First-principles data

Mg6SnAl (space group P4/mmm); PBEsol; elastic tensor component C44 19.39 GPa; ν (Hill average) 0.286; polycrystalline longitudinal sound velocity 5.199 km s⁻¹; S-wave velocity of the polycrystalline material 2.847 km s⁻¹; Debye temperature (elastic) 340.7 K
Nb2Ta2CN3 (space group Pm); SevenNet-l3i5 (machine-learned potential); isotropic shear modulus μ (Hill approximation) 184.1 GPa; E_VRH 465.6 GPa; ν (Hill average) 0.265; polycrystalline longitudinal sound velocity 7.159 km s⁻¹; S-wave velocity of the polycrystalline material 4.049 km s⁻¹; Debye temperature (elastic) 600.5 K
Sn2TiS2Se4 (space group P-3m1); rVV10; B0 35 GPa
SrZn2F6 (space group C2/m), (001) biaxial strain, ε = -1.2%; r2SCAN; E_strain 1.236 meV atom⁻¹; mean in-plane stress σ∥ (positive = tensile) -1.133 GPa
LaAuGa6 (space group P4/mmm); PET-OMat-S (machine-learned potential); heat of formation -0.42 eV atom⁻¹
CaMg5Ge2O2 (space group Imm2); r2SCAN; volume 15.9 Å^3/atom
TiAlH6 (space group R-3); BEEF-vdW (remark: doubtful: it relaxed to a cell whose proportions differ from the given one's by over 8%); DOS near EF (about ±0.2 eV) 0.716 states/eV per atom
SrLa2Ga3 (space group P4/mmm); PBEsol; heat of formation -0.48 eV atom⁻¹